formula & system & functional & remark & S(attacked)–S(leaving) distance [Å] & separation between the S under attack and the incoming molecule's O [Å] & distance d(O–H) between the molecule's O and the H being transferred [Å] & interatomic distance between the departing S and the migrating H [Å] \\
\hline
GeS$_{2}$ glass & reaction S-S + CH3OH → S-OCH3 + H-S of one molecule with one S-S bond, at one 2.05 Å bond picked as typical, with the attacked S bonded to 1 S and 1 Ge, and the leaving S to 1 S and 1 Ge at an angle of 101° to the bond, with the molecule beside it, before it reacts & r2SCAN+rVV10 & a learned potential made the glass & 2.06 & 3.20 & 0.97 & 3.38 \\